compound	space group	case	theory	work function [eV]
Sn$_{2}$NiBa(11-20) slab	R-3m	film 6.5 angstroms in thickness	GGA-PBEsol	3.37
hexagonal Laves phase Ru$_{2}$Y(10-10) slab	-	film 9.0 angstroms in thickness	r²SCAN+SOC	3.07
Ga$_{4}$YMg$_{2}$(001) slab	C2/c	film 5.7 angstroms in thickness	HSE06	3.82
Zn$_{2}$SnSb$_{2}$(100) slab	I4cm	film 4.2 angstroms in thickness	GGA-PBEsol	4.35